First-principles data

Within r²SCAN, monoclinic Li₆Cd₃Tl intermetallic (P2₁/m, no. 11) is found to have a square root of the Fermi-surface average of v_F² of 7.70 10⁵ m/s, a Drude plasma frequency for E ∥ a of 4.72 eV, a ħω_p,b of 5.68 eV and a plasma energy along the c direction of 4.49 eV.
Within r²SCAN, tetragonal DyZnAsO (P4/nmm, no. 129) is found to have a ΔEf of -2.06 eV/atom.
Within r²SCAN, rhombohedral Ni₄Ga₃Si (nickel gallium silicide) (R3, no. 146) is found to have an atomic volume of 11.9 A^3/atom.
Within AMSET without the carriers' screening of phonons (r2SCAN's bands fitted to HSE06's, with spin-orbit coupling), SrP (P-62m) is found to have an AMSET hole drift mobility at T = 900 K of 6 cm² V⁻¹ s⁻¹, a maximum p-type power factor at 900 K from AMSET of 5.8 μW/(cm K²), a Seebeck coefficient calculated with AMSET at 900 K and a hole concentration of 10¹⁹ cm⁻³ of 437 μV K⁻¹, a dimensionless figure of merit at 900 K, optimized over hole concentration, for an assumed phonon thermal conductivity of 0.42, an AMSET-calculated p-type mobility at 900 K along the axis with the second-highest mobility of 4 cm² V⁻¹ s⁻¹ and an inverse hole lifetime due to polar phonons in the impurity-free crystal at 900 K of 366.8 per ps.
beta-TaON was studied in HSE, where its calculated band gap Eg equals 3.09 eV. Experimentally, it has a band gap of 2.5 eV.
Within Boltzmann equation in the hybrid HSE06, InTa3O9 (P21/m) (temperature: 300) is found to have a direction-averaged lattice thermal conductivity κ_lat at 300 K from the HSE06 phonon BTE of 2.54 W/(m K), a κL along the lowest-κ direction at 300 K (HSE06, BTE) of 1.63 W/(m K), a ratio of κL along the most conductive direction to that along the least conductive at 300 K (Boltzmann transport, HSE06) of 2.17, a mean relative phonon linewidth at 300 K (BTE, HSE06) of 4.29 % and a proportion of lattice thermal conductivity due to interband phonon tunnelling at 300 K (Boltzmann transport, HSE06) of 29.15 %.
BaZn (Pm-3m) was studied in r2SCAN with the coupling to phonons, where its linear specific heat coefficient at the r2SCAN level equals 5.28 mJ/(mol K²).
cubic PtInGe (platinum indium germanide) (F-43m, no. 216) was studied in r²SCAN, where its ΔEf equals -0.42 eV/atom.
Within isotropic Eliashberg theory in r2SCAN, TiNiSi-type YPdAl is found to have a superconducting critical temperature Tc from the isotropic Eliashberg equations of 0.1 K.
CaMg2N2 (P-3m1) was studied in r²SCAN, where its calculated density equals 2.96 g/cc, its E_hull (compound itself excluded from the hull) equals -48 meV per atom and its cohesion energy equals 4.00 eV/atom.
Within r2SCAN, from the optical spectrum, orthorhombic Ba₂Bi₃ intermetallic (Immm, no. 71) is found to have a plasma frequency ωp of the free electrons of 3.70 eV.
Within r2SCAN, from the optical spectrum, rhombohedral ZrNb₃C₄ (zirconium niobium carbide) (R-3m, no. 166) (wavelength: 633, thickness: 10) is found to have a plasma frequency ωp of the free electrons of 5.58 eV.
tetragonal CuInSnSe₄ (copper indium tin selenide) (I-4, no. 82) was studied in r²SCAN, where its atomic volume equals 27.1 A^3/atom.
Within r²SCAN, monoclinic Cu₂CdSiTe₂Se₂ (C2, no. 5) (temperature: 300) is found to have a c-axis lattice thermal conductivity at 300 K from the Boltzmann transport equation with r2SCAN of 3.63 W/(m K).
tetragonal ThSbTe (P4/nmm, no. 129) was studied in r2SCAN with the coupling to phonons, where its linear specific heat coefficient at the r2SCAN level equals 4.14 mJ/(mol K²).
Within r²SCAN, orthorhombic Sr₃Bi₂O (strontium bismuth oxide) (Pbam, no. 55) is found to have an incompressibility of 35 GPa.
Within r2SCANh, LiNbO3-type LiTaO₃ is found to have a calculated minimum direct energy gap of 5.28 eV, a calculated band gap including spin-orbit coupling of 5.12 eV, a calculated density of 7.51 g/cc and an E_hull (compound itself excluded from the hull) of -39 meV per atom. As measured, LiTaO3 (R3c) has a smallest direct gap of 4.9 eV (298 K), a band gap of 4.7 eV and a density of 7450 kg/m³ (single crystal, trigonal 3m).
Within r2SCAN+rVV10, rhombohedral Sc₃AsTe₂ (R-3m, no. 166) is found to have a magnetization M of 0.00 μB per atom.
Within r²SCAN, tetragonal Cu₂InAlSe₄ (copper indium aluminum selenide) (I-4, no. 82) is found to have an atomic volume of 23.0 A^3/atom.
The (110) face of tetragonal Zr₂Co intermetallic (I4/mcm, no. 140) was studied in r²SCAN, where its surface energy per unit area equals 1.90 J m⁻².
Within r²SCAN, Nd2RhAg (P21/m) (wavelength: 300, thickness: 10) is found to have a b* component in CIE L*a*b* color space of 2, a chroma C* of 2, a flat-surface solar absorptance of 43 %, a visible light transmittance of a film 10 nm thick of 24 %, a bandwidth of hyperbolic dispersion of 0.00 eV and a ΔR between polarizations at 300 nm of 5 points.
Within r²SCAN, orthorhombic SmMn₂O₅ (samarium manganese oxide) (Pbam, no. 55) is found to have a calculated density of 6.28 g/cc and an E_hull (compound itself excluded from the hull) of -83 meV per atom. As measured, it has a density of 6.25 g/cm³ (X-ray).
Ti5VC6 (C2/m) was studied in r²SCAN, where its incompressibility equals 273 GPa.
orthorhombic TbFe₆Ge₆ (terbium iron germanide) (Cmcm, no. 63) was studied in r²SCAN, where its calculated density equals 8.32 g/cc, its E_hull (compound itself excluded from the hull) equals 2 meV per atom and its density of states at the Fermi energy equals 0.35 per eV per atom.